DFT results

DFT (PBEsol) gives S diffusion along the Σ11 (113)[1-10] symmetric tilt grain boundary in fcc Au (remark: the same calculation in r2SCAN missed its lab check) a migration barrier of the pair of substitutional S and a vacancy on Au sites (along [1-10]) of 0.62 eV, a migration barrier of the pair of substitutional S and a vacancy on Au sites (along [33-2]) of 0.77 eV, a migration barrier of the S interstitial or interstitialcy (along [1-10]) of 0.57 eV and a migration barrier of the S interstitial or interstitialcy (along [33-2]) of 0.68 eV.